DFT results

formula	symmetry	system	functional	remark	result
wurtzite GaN	P6₃mc	point defect F_N, total magnetic moment 1 μB for q = +1 and 0 μB for q = 0	r2SCAN	one charge is never the lowest (negative U); such values missed their lab check	full width at half maximum of the emission band at 0 K for hole capture at charge 0 0.42 eV
4H-CSi	-	point defect Irᵢ, total spin moment of 1 μB in the +2 charge state and 0 μB in the +1 charge state, with a metastable structure in the +2 charge state	HSE06	one charge is never the lowest (negative U); such values missed their lab check	PL band width W(0 K) for electron capture by the +2 state 0.35 eV
monoclinic ZrO2	P21/c	W on Zr's site, net spin 1 μB at charge +1 and 2 μB at charge 0	r2SCAN	the host also self-traps holes; such values missed their lab check	full width at half maximum of the emission band at 0 K for hole capture at charge 0 0.52 eV
w-AlN	-	point defect Ru_Al, total magnetic moment 1 μB for q = +2 and 0 μB for q = +1	HSE06	such values missed their lab check	PL band width W(0 K) for electron capture by the +2 state 0.53 eV
monoclinic HfO₂	-	point defect Cᵢ, total spin moment of 1 μB in the -1 charge state and 0 μB in the -2 charge state, with a metastable structure in the -1 charge state	HISS	one charge is never the lowest (negative U); the host also self-traps holes; such values missed their lab check	full width at half maximum of the emission band at 0 K for hole capture at charge -2 0.54 eV
HfZrO4	Pc	vacancy of Zr, net spin 1 μB at charge -3 and 0 μB at charge -4, in a metastable form at charge -4	DD-r2SCAN	one charge is never the lowest (negative U); such values missed their lab check	PL band width W(0 K) for electron capture by the -3 state 0.61 eV
beta-N₄Si₃	-	Si_N-V_N complex, on N bonded to 3 Si at 1.74 Å on average and N bonded to 3 Si at 1.74 Å on average, magnetization 0 μB per cell at charge -2 and 1 μB per cell at charge -3	HSE06	such values missed their lab check	full width at half maximum of the emission band at 0 K for hole capture at charge -3 0.54 eV
low quartz (O₂Si)	-	Mg_Si-Sn_Si complex, total magnetic moment 1 μB for q = +1 and 0 μB for q = 0	HSE06	it has rearranged away from the named sites; the same atoms are lower as another defect; such values missed their lab check	PL band width W(0 K) for electron capture by the +1 state 0.62 eV
alpha-Al₂O₃	-	point defect V_Al, total magnetic moment 3 μB for q = 0 and 2 μB for q = -1	r2SCAN	the spin is unsure; such values missed their lab check	PL band width W(0 K) for electron capture by the 0 state 0.57 eV
HfSiO4	I41/amd	vacancy of Si, net spin 1 μB at charge -3 and 0 μB at charge -4, in a metastable form at charge -4	HISS	one charge is never the lowest (negative U); such values missed their lab check	PL band width W(0 K) for electron capture by the -3 state 0.59 eV; full width at half maximum of the emission band at 0 K for hole capture at charge -4 0.57 eV
diamond cubic Si	Fd3̄m	point defect Pt_Si, total magnetic moment 0 μB for q = 0 and 1 μB for q = -1	HISS	the spin is unsure; such values missed their lab check	PL band width W(0 K) for electron capture by the 0 state 0.12 eV